First-principles data

Q: What does SevenNet-0 (machine-learned potential) give for ZrGeO$_{4}$ (zirconium orthogermanate) in Cmmm, no. 65?
A: The formation enthalpy is -2.43 eV per atom.